With PET-OMAD-S (machine-learned potential), we obtain for MgBe₂Te₃ in Cc, monoclinic a volume of 25.4 Å³ per atom. Calculations on HfZr₂TiO₈ in Pm, monoclinic ((001) in-plane biaxial strain of +2%) with PBEsol yield a volume of 19.9 Å³ per atom.